First-principles data

With HSE06 with spin-orbit coupling where it matters, at 300 K, we obtain for Y6WO12 in R-3 a HSE06 electron DOS mass of 16.79 m₀.
Calculations on Ga4La3NdO12 in Pm, monoclinic with HSE06 with spin-orbit coupling where it matters, at 300 K (remark: without spin-orbit coupling) yield a HSE06 electron DOS mass of 0.47 m₀.
Calculations on 14H-CSi with HSE06 with spin-orbit coupling where it matters, at 300 K yield a HSE06 electron DOS mass of 1.15 m₀.
With HSE06 with spin-orbit coupling where it matters, at 300 K, we obtain for ordered Mg0.5Zn0.5O in P3m1, trigonal a HSE06 electron DOS mass of 0.31 m₀.
Calculations on Al2InN3 in Cmc21, orthorhombic with HSE06 with spin-orbit coupling where it matters, at 300 K yield a HSE06 electron DOS mass of 0.28 m₀.
With HSE06 with spin-orbit coupling where it matters, at 300 K, we obtain for BiCaO3 in P21/c, monoclinic a HSE06 electron DOS mass of 0.59 m₀.
With HSE06 with spin-orbit coupling where it matters, at 300 K, we obtain for AcGaO3 in Pm-3m, cubic a HSE06 electron DOS mass of 0.28 m₀.
With HSE06 with spin-orbit coupling where it matters, at 300 K, we obtain for Aurivillius-phase Bi2O9SrTa2 in Cmc21, orthorhombic a HSE06 electron DOS mass of 0.94 m₀.